When Mn replacing Ti in anatase O₂Ti (charge -2, spin 5/2, about D2d symmetry, nucleus: Mn with 6 O at 2.05 to 2.19 Å, part of the defect and with the most spin) is calculated with HSE (remark: transition-metal guests' couplings missed their lab check; the orbital term is left out, and may be large), the ⁵⁵Mn principal hyperfine coupling constant of smallest magnitude is -158 MHz, the intermediate-magnitude principal value of the ⁵⁵Mn hyperfine tensor is -159 MHz, the A(⁵⁵Mn) principal value of largest magnitude is -159 MHz and the core contribution to the isotropic hyperfine coupling A_iso(⁵⁵Mn) is -233 MHz.